DFT results

crystal  space group  case  method  remark  result  expt.
LiZnP  P63mc  -  PET-OMat-S (machine-learned potential)  -  isotropic shear modulus μ (Hill approximation) 41.04 GPa; E_Hill 99.36 GPa; elastic stiffness c11 123.5 GPa; elastic stiffness c12 51.04 GPa; elastic stiffness c13 16.04 GPa; elastic stiffness c33 108.8 GPa  -
TiSnPtSe6  P312, No. 149  at 1.5 GPa  SCAN+rVV10  -  mean atomic volume 23 A^3/atom  -
HfNbWAl9  Fmm2, No. 42  -  GGA-PBEsol  -  mean atomic volume 16 A^3/atom  -
HfAg2  P4/nmm, No. 129  at 5 GPa  r2SCAN meta-GGA  without LO-TO splitting  ω_max(Γ) 177 1/cm  -
ScGaCO  R-3m, No. 166  -  DFT-LDA  -  calculated energy band gap 0.6 eV  -
ordered Ba0.5Sr0.5Te  R3m, No. 160  -  GGA-PBEsol  -  harmonic average of the effective mass of holes over crystal directions 0.336 m_e; isotropic shear modulus μ (Hill approximation) 17.53 GPa; E_Hill 44.68 GPa; elastic stiffness c11 50.41 GPa; elastic stiffness c12 22.92 GPa  -
MnCo  Pm-3m, No. 221  biaxially strained by +3.6% in the (110) plane  PBEsol+DMFT  -  maximum long-time d-shell magnetic moment in the paramagnetic phase 3.357 μB; largest instantaneous d-shell magnetic moment 3.559 μB  -
ordered ZnSn0.5Ge0.5P2  I-4, No. 82  -  r2SCAN meta-GGA  -  E_f -0.3 eV/atom  -
Zr4N2SbS  P-6m2, No. 187  -  r2SCAN meta-GGA  -  E_f -1.5 eV/atom  -
Cu3Ni  Fm-3m, No. 225  keeping the Cu3Al lattice  HSE06 hybrid DFT  -  calculated energy band gap 0.0 eV  unstrained Cu0.75Ni0.25 (alloy, Fm-3m): band gap 0 eV (metallic, no gap)
nickel germanide  Pmmn, No. 59  -  optB88-vdW  -  calculated energy band gap 0.0 eV  -
MgTi2O4  Fd-3m, No. 227  biaxially strained by +1% in the (110) plane  PET-OMat-S (machine-learned potential)  without LO-TO splitting  ω_max(Γ) 612 1/cm  -
CoMo3  Immm  +0.5% uniaxial strain along [001]  DFT-LDA  -  magnetic moment 0.3 μB/atom  -
Cd2SnSiAs4  I-42m  -  GGA-PBEsol  -  density of states N(E) averaged over approximately E_F ± 0.2 eV 0.106 states/eV per atom  -
ordered YHf0.75Zr0.25Pb  C2/m, No. 12  keeping the Y4Hf3ZrSb4 lattice  PET-OMat-S (machine-learned potential)  -  lowest zone-center optical phonon frequency (negative if imaginary) 38.88 1/cm  -
Zr3SeS2  R32, No. 155  -  GGA-PBEsol  -  isotropic shear modulus μ (Hill approximation) 88.88 GPa; E_Hill 221.4 GPa; Γ-point frequency of the computational cell's topmost phonon branch 320.6 1/cm; energy of mixing ΔE_mix (reference states: ZrS and ZrSe, both in space group P-6m2) 20.62 meV atom⁻¹; ν (Hill average) 0.245; polycrystalline longitudinal elastic wave velocity v_l 6.413 km s⁻¹  -
NbCrMo  Imma, No. 74  -  GGA-PBEsol  -  E_f 0.1 eV/atom  -
YCoZnAl2  I4mm, No. 107  -  r2SCAN meta-GGA  -  volumetric mass density 5.171 g cm⁻³; average nearest-neighbor distance ⟨d_NN⟩ 2.495 Å; a-axis lattice constant 4.032 Å; length of lattice vector c 10.56 Å; average distance from the Co site to its 5 nearest neighbors 2.367 Å  -
W3Ta  Pmm2, No. 25  -  SevenNet-0 (machine-learned potential)  -  lowest zone-center optical phonon frequency (negative if imaginary) 70.91 1/cm  -
NbW2  C2/m, No. 12  -  HSE06 hybrid DFT  -  calculated energy band gap 0.0 eV  -
KCoSe2  R3m, No. 160  -  HSE06 hybrid DFT  -  calculated energy band gap 1.5 eV  -
In2Ga2AlAs5  Imm2  -  HSE06 hybrid DFT  -  E_f -0.4 eV/atom  -
ordered ZnS0.25Se0.25Te0.5  P3m1, No. 156  -  GGA-PBEsol  without LO-TO splitting  ω_max(Γ) 308 1/cm  -
SrCu2In5  C2/m, No. 12  -  HSE06 hybrid DFT  -  E_f -0.2 eV/atom  -